Calculated properties

Bi on Al's site in alpha-Al2O3 (R-3c) (charge -1, spin 1/2, about C3 symmetry, nucleus: Al with 6 O at 1.91 to 1.93 Å, 3.12 Å from the atom with the most spin) was studied in PBEsol on HSE06 geometries, where its ²⁷Al nuclear quadrupole coupling constant (NQCC) equals 1.78 MHz and its net spin within the atom's Voronoi cell equals 0.001 electrons.